Calculated properties

compound; space group; system; functional; result
smithsonite (ZnCO3); R-3c; -2.4% uniaxial strain along [0001]; GGA-PBEsol; mean transverse strain 0.538 %
SrPbPI; Pmm2; -; PET-OMAD-S+D3(BJ) (machine-learned potential); lowest optical phonon at the zone centre (negative if imaginary) -42.89 cm⁻¹
TlO4Cl; F-43m; +3% biaxial strain in the (001) plane, other dimensions held; GGA-PBE; "mean distance to the nearest neighbour 1.774 Å; shortest distance from O to its first shell of neighbours 1.473 Å; longest distance from O to its first shell of neighbours 1.473 Å"
MgZnSe2; R-3m; -; r²SCAN; calculated band gap 0.85 eV
HfSnS4; I-4; -; GGA-PBE; volume 31.5 Å³/atom
Nb2Cr2CN; P4mm; -; PET-OMAD-S (machine-learned potential); volume 11.1 Å³/atom
Si2CGe; Pmn21; +0.75% biaxial strain in the (001) plane; PET-MAD-S 1.6 (machine-learned potential); "energy relative to the unstrained cell 1.073 meV/atom; mean in-plane stress, positive in tension 1.539 GPa"
Fe13Mn3; P4/mmm; -; WC; net moment 1.91 μB/atom